Calculated properties

At the r²SCAN level, InGa2Al3As6 (R3) shows a Debye temperature derived from elastic moduli of 347.7 K.

According to r²SCAN, WMoIrRh (Pmmm) has a bulk modulus K of 325 GPa.

According to PBEsol+DMFT, Ta2Cr3C2N3 (P3m1) (-2.25% biaxial strain in the (0001) plane) has a max. long-lived d moment (PM state) of 0.246 Bohr magnetons, a largest equal-time local magnetic moment of any d shell of 1.890 Bohr magnetons and a m*/m_band of 1.246.

At the SevenNet-l3i5 (machine-learned potential) level, ordered Ga2S1.5SeTe0.5 (Cm) (remark: doubtful: it includes the strain energy of another functional's geometry) shows an enthalpy of formation of -0.44 eV/atom.